luzonite Ga3AlAs4 (space group P-43m), Ba on Ga's site, an ordered alloy / DD-RSH-CAM / distance from the Ba atom to its nearest neighbour, As (charge +1): 2.88 Å / displacement of the Ba atom from the lattice site (charge +1): 1.06 Å / distance from the Ba atom to its nearest neighbour, As (charge 0): 2.94 Å / displacement of the Ba atom from the lattice site (charge 0): 0.94 Å / distance from the Ba atom to its nearest neighbour, As (charge -1): 2.96 Å / displacement of the Ba atom from the lattice site (charge -1): 0.73 Å